DFT results

crystal, system, theory, remark, result
SrHfO₃ in the perovskite structure with 1 H_i and 1 Hf-site Al per 8 f.u., "lowest arrangement found, stress-free, space group P1, pseudocubic axes a ≤ b ≤ c", PBEsol on r²SCAN+rVV10 geometries, not checked against measurements, "avg. Sr Born effective charge (BEC, aa component) 2.50 e; average Born effective charge of Sr along the b axis 2.54 e; Born effective charge along c averaged over all Sr ions 2.56 e; avg. Hf Born effective charge (BEC, aa component) 5.69 e; average Born effective charge of Hf along the b axis 5.30 e; Born effective charge along c averaged over all Hf ions 5.65 e"
Hf-substituted perovskite SrTiO₃ (1 Hf on Ti sites per 4 formula units), "(001) film at -1% biaxial strain, space group P4, pseudocubic axes a ≤ b", PBEsol on r²SCAN+rVV10 geometries, not checked against measurements; functionals give different space groups; for one orientation of the dopants, "avg. Sr Born effective charge (BEC, aa component) 2.49 e; average Born effective charge of Sr along the b axis 2.49 e; Born effective charge along c averaged over all Sr ions 2.63 e; avg. Hf Born effective charge (BEC, aa component) 6.39 e; average Born effective charge of Hf along the b axis 6.39 e; Born effective charge along c averaged over all Hf ions 6.44 e"
Sr₄Ti₃O₁₀ in the Ruddlesden-Popper structure with 1 substitutional Hf on the Ti sublattice per 2-formula-unit cell, "stress-free, space group C2/m, the ideal Ruddlesden-Popper cell's axes a ≤ b", PBEsol on r²SCAN+rVV10 geometries, not checked against measurements, "avg. Sr Born effective charge (BEC, aa component) 2.45 e; average Born effective charge of Sr along the b axis 2.44 e; Born effective charge along c averaged over all Sr ions 2.68 e; avg. Ti Born effective charge (BEC, aa component) 6.92 e; average Born effective charge of Ti along the b axis 6.93 e; Born effective charge along c averaged over all Ti ions 6.04 e"
Sr₂TiO₄ in the Ruddlesden-Popper structure with 1 substitutional Hf on the Ti sublattice per 4-formula-unit cell, "stress-free, space group P4/m, the ideal Ruddlesden-Popper cell's axes a ≤ b", PBEsol on r²SCAN+rVV10 geometries, not checked against measurements, "avg. Sr Born effective charge (BEC, aa component) 2.37 e; average Born effective charge of Sr along the b axis 2.37 e; Born effective charge along c averaged over all Sr ions 2.73 e; avg. Hf Born effective charge (BEC, aa component) 6.33 e; average Born effective charge of Hf along the b axis 6.33 e; Born effective charge along c averaged over all Hf ions 4.93 e"